## gas-phase dissociative ionization e⁻ + Zr(NH2)(NMe2)2 → Zr(NH2)(NMe2) + NMe2⁺ + 2 e⁻
B2GP-PLYP-D3(BJ)//ωB97X-D3(BJ) results
remark: not checked against measurements; a ground state's spin is unsure; the ion is taken intact, though it has a lower isomer
thermochemical threshold at 0 K: 12.92 eV

## I⁻ formation from gaseous CF2BrI by electron-induced ion-pair dissociation, leaving CF2Br⁺
r²SCAN-D4//ωB97X-D3(BJ) results
remark: not checked against measurements
thermochemical threshold at 0 K: 7.36 eV

## F⁻/InF3(py) DEA channel (gas phase, InF2(py) as the neutral fragment), py: pyridine
PBE0-D3(BJ)//ωB97X-D3(BJ) results
remark: not checked against measurements
thermochemical threshold at 0 K: 1.44 eV

## the gas-phase dissociative ionization e⁻ + Ru(CNMe) → Ru + CNMe⁺ + 2 e⁻, CNMe: methyl isocyanide
PBE0-D3(BJ)//ωB97X-D3(BJ) results
remark: not checked against measurements; an atom's spin-orbit lowering may be too small
thermochemical threshold at 0 K: 13.12 eV

## gas-phase dissociative electron attachment e⁻ + Ni(OH)(Me-amd) → Ni(OH)⁻ + Me-amd, Me-amd: N,N'-dimethylacetamidinato
PBE0-D3(BJ)//ωB97X-D3(BJ) results
remark: not checked against measurements; a ground state's spin is unsure
thermochemical threshold at 0 K: 2.56 eV

## dissociative electron capture by gaseous SnF2I to give SnF2⁻ and atomic iodine
CCSD(T)//ωB97X-D3(BJ) results
remark: not checked against measurements
thermochemical threshold at 0 K: -0.61 eV

## gas-phase dissociative ionization e⁻ + AsH(iPr) → As(iPr)⁺ + H + 2 e⁻
r²SCAN-D4//ωB97X-D3(BJ) results
remark: not checked against measurements
thermochemical threshold at 0 K: 10.80 eV

## gas-phase dissociative ionization e⁻ + nPrCOOH → CH3CH2CHC(O)OH + H⁺ + 2 e⁻, parent molecule: butyric acid
r²SCAN-D4//ωB97X-D3(BJ) results
thermochemical threshold at 0 K: 17.31 eV

## gas-phase ion-pair formation e⁻ + RuMe → Ru⁺ + CH3⁻ + e⁻
r²SCAN-D4//ωB97X-D3(BJ) results
remark: not checked against measurements; an atom's spin-orbit lowering may be too small
thermochemical threshold at 0 K: 9.87 eV

## the gas-phase dissociative ionization e⁻ + IrH(CO)2 → IrH(CO) + CO⁺ + 2 e⁻
B2GP-PLYP-D3(BJ)//ωB97X-D3(BJ) results
remark: not checked against measurements
thermochemical threshold at 0 K: 16.18 eV

## gas-phase dissociative ionization e⁻ + MoPhF5 → MoF5 + Ph⁺ + 2 e⁻
PBE0-D3(BJ)//ωB97X-D3(BJ) results
remark: not checked against measurements
thermochemical threshold at 0 K: 9.65 eV

## gas-phase dissociative ionization e⁻ + AlH(NHtBu) → Al(NHtBu)⁺ + H + 2 e⁻
B2GP-PLYP-D3(BJ)//ωB97X-D3(BJ) results
remark: not checked against measurements
thermochemical threshold at 0 K: 9.51 eV

## neutral H-loss channel leading to the loose ion–neutral complex [SiH·THF]⁻ in gas-phase DEA to SiH2·THF, thf: tetrahydrofuran
r²SCAN-D4//ωB97X-D3(BJ) results
remark: not checked against measurements
thermochemical threshold at 0 K: 2.40 eV

## dissociative electron capture by gaseous WI3 to give WI2⁻ and atomic iodine
PBE0-D3(BJ)//ωB97X-D3(BJ) results
remark: not checked against measurements
thermochemical threshold at 0 K: 0.75 eV

## gas-phase dissociative electron attachment e⁻ + SiMe3(OH) → SiMe2(OH)⁻ + CH3
CCSD(T)//ωB97X-D3(BJ) results
remark: not checked against measurements
thermochemical threshold at 0 K: 3.00 eV

## gas-phase ion-pair formation e⁻ + WF6(NMe3) → WF5(NMe3)⁺ + F⁻ + e⁻
ωB97M-V//ωB97X-D3(BJ) results
remark: not checked against measurements
thermochemical threshold at 0 K: 8.26 eV

## dissociative ionization of gas-phase CHFClBr by electron impact to give CHClBr⁺ + F + 2e⁻
r²SCAN-D4//ωB97X-D3(BJ) results
thermochemical threshold at 0 K: 12.70 eV

## the gas-phase dissociative ionization e⁻ + AlCl(NHMe) → AlCl + NHMe⁺ (rearranged) + 2 e⁻
CCSD(T)//ωB97X-D3(BJ) results
remark: not checked against measurements
thermochemical threshold at 0 K: 8.13 eV

## OH⁺ + InCl2 + 2e⁻ fragmentation channel of gas-phase InCl2(OH) under electron impact
B2GP-PLYP-D3(BJ)//ωB97X-D3(BJ) results
remark: not checked against measurements
thermochemical threshold at 0 K: 16.36 eV

## dissociative electron capture by gaseous TaCl4 to give TaCl3⁻ and atomic chlorine
ωB97M-V//ωB97X-D3(BJ) results
remark: not checked against measurements; a ground state's spin is unsure
thermochemical threshold at 0 K: 3.00 eV

## the gas-phase ion-pair formation e⁻ + n-C3F7OCF=CF2 → CF2OCFCF2⁺ + C2F5⁻ + e⁻, parent molecule: perfluoro(propyl vinyl ether)
B2GP-PLYP-D3(BJ)//ωB97X-D3(BJ) results
remark: not checked against measurements
thermochemical threshold at 0 K: 9.97 eV

## gas-phase ion-pair formation e⁻ + Ga(C5Me5)Me2 → Ga(C5Me5)Me⁺ + CH3⁻ + e⁻
r²SCAN-D4//ωB97X-D3(BJ) results
remark: not checked against measurements
thermochemical threshold at 0 K: 7.87 eV

## SiH3O⁻ + Ga DEA channel of gaseous Ga(OSiH3)
CCSD(T)//ωB97X-D3(BJ) results
remark: not checked against measurements
thermochemical threshold at 0 K: 1.85 eV

## gas-phase ion-pair formation e⁻ + OtBu → Me2CO⁺ + CH3⁻ + e⁻, parent molecule: tert-butoxyl radical
ωB97M-V//ωB97X-D3(BJ) results
remark: not checked against measurements
thermochemical threshold at 0 K: 9.60 eV

## gas-phase dissociative electron attachment e⁻ + LaCl3(NHMe2) → LaCl2(NHMe2) + Cl⁻
ωB97M-V//ωB97X-D3(BJ) results
remark: not checked against measurements
thermochemical threshold at 0 K: 2.17 eV

## the gas-phase dissociative electron attachment e⁻ + AlMe3(PH3) → AlMe2(PH3) + CH3⁻
B2GP-PLYP-D3(BJ)//ωB97X-D3(BJ) results
remark: not checked against measurements
thermochemical threshold at 0 K: 3.54 eV

## the gas-phase ion-pair formation e⁻ + TiCpF → TiCp⁺ + F⁻ + e⁻
PBE0-D3(BJ)//ωB97X-D3(BJ) results
remark: not checked against measurements
thermochemical threshold at 0 K: 8.88 eV

## Br⁻ formation from gaseous CH3Br by electron-induced ion-pair dissociation, leaving CH3⁺
ωB97M-V//ωB97X-D3(BJ) results
remark: not checked against measurements
thermochemical threshold at 0 K: 9.41 eV

## dissociative electron capture by gaseous MoOClBr to give MoClBr⁻ and atomic oxygen
B2GP-PLYP-D3(BJ)//ωB97X-D3(BJ) results
remark: not checked against measurements
thermochemical threshold at 0 K: 4.43 eV

## the gas-phase ion-pair formation e⁻ + Mo(allyl)3 → Mo(allyl)2⁺ + allyl⁻ + e⁻
ωB97M-V//ωB97X-D3(BJ) results
remark: not checked against measurements
thermochemical threshold at 0 K: 8.38 eV

## gas-phase dissociative electron attachment e⁻ + Nb(NEt2) → Nb⁻ + NEt2
r²SCAN-D4//ωB97X-D3(BJ) results
remark: not checked against measurements; an atom's spin-orbit lowering may be too small
thermochemical threshold at 0 K: 2.82 eV

## the gas-phase dissociative electron attachment e⁻ + SnBr4 → SnBr3⁻ + Br
B2GP-PLYP-D3(BJ)//ωB97X-D3(BJ) results
remark: not checked against measurements
thermochemical threshold at 0 K: -1.11 eV